First-principles data

Within r²SCAN, an O atom (bonded to 1 In, 1 Ga and 1 Zn; to 2 Ga and 1 Zn without the defect; 3.78 Å from the defect) at an O vacancy (charge +2; the missing O was bonded to 3 In and 1 Zn; nearest metals In at 2.2 Å, In at 2.4 Å, In at 2.8 Å, In at 3.3 Å and Zn at 3.5 Å) in amorphous InGaZnO4 of low density (5.53 g/cm³) (remark: not checked against measurements; a learned potential made the glass; includes a lasting rearrangement of the glass; without the cell's charged background, about 0.2 eV higher per unit of positive charge; with the core hole its sign may differ) is found to have an initial-state O 1s binding-energy shift (relative to its element's mean in the defect-free film) of -0.17 eV and an initial-state O 1s binding-energy shift (relative to the same atom without the defect) of 0.11 eV.